DFT results

According to HSE06 hybrid DFT, the Sr-Ti pair (Sr<sub>Hf</sub>–Ti<sub>Hf</sub>) in m-HfO<sub>2</sub> (charge -1, spin 1/2, about C1 symmetry, nucleus: O with 1 Ti at 1.86 Å, 1 Hf at 2.12 Å, 1 O at 2.12 Å and 1 Sr at 2.50 Å, 2.12 Å from the atom with the most spin) (remark: this charge is never the stable one) has a smallest-magnitude principal value of the ¹⁷O hyperfine tensor of 0.03 MHz, a ¹⁷O A-tensor eigenvalue of intermediate magnitude of 1.68 MHz, a ¹⁷O A-tensor eigenvalue of largest magnitude of -182 MHz and a core-polarization contribution to the ¹⁷O isotropic hyperfine coupling constant of 53.3 MHz.
According to HSE06 hybrid DFT, a substitutional Ru impurity at the Ti site in rutile TiO<sub>2</sub> (space group P4<sub>2</sub>/mnm) (charge +2, spin 1, about C2 symmetry, nucleus: O with 1 Ru at 1.84 Å and 2 Ti at 2.12 to 2.13 Å, 1.84 Å from the atom with the most spin, mean of 2 alike) has a smallest-magnitude principal value of the ¹⁷O hyperfine tensor of 3.70 MHz, a ¹⁷O A-tensor eigenvalue of intermediate magnitude of 17.2 MHz, a ¹⁷O A-tensor eigenvalue of largest magnitude of -21.9 MHz and a core-polarization contribution to the ¹⁷O isotropic hyperfine coupling constant of 2.11 MHz.
At the HSE06 hybrid DFT level, the F-F pair (F<sub>O</sub>–F<sub>O</sub>) in periclase (MgO) (charge +1, spin 1/2, about D2h symmetry, nucleus: O with 6 Mg at 2.09 to 2.10 Å, 4.66 Å from the atom with the most spin, mean of 8 alike) (remark: this charge is never the stable one) shows a smallest-magnitude principal value of the ¹⁷O hyperfine tensor of -10.2 MHz, a ¹⁷O A-tensor eigenvalue of intermediate magnitude of -10.2 MHz, a ¹⁷O A-tensor eigenvalue of largest magnitude of -10.5 MHz and a core-polarization contribution to the ¹⁷O isotropic hyperfine coupling constant of -0.20 MHz.
According to HSE06 hybrid DFT, a substitutional Pd impurity at the Zr site in baddeleyite (ZrO<sub>2</sub>) (charge +1, spin 1/2, about C1 symmetry, nucleus: O with 1 Pd at 1.97 Å and 3 Zr at 2.18 to 2.32 Å, 3.97 Å from the atom with the most spin) (remark: a lower, rearranged state exists) has a smallest-magnitude principal value of the ¹⁷O hyperfine tensor of -0.09 MHz, a ¹⁷O A-tensor eigenvalue of intermediate magnitude of 2.98 MHz, a ¹⁷O A-tensor eigenvalue of largest magnitude of 10.2 MHz and a core-polarization contribution to the ¹⁷O isotropic hyperfine coupling constant of -1.40 MHz.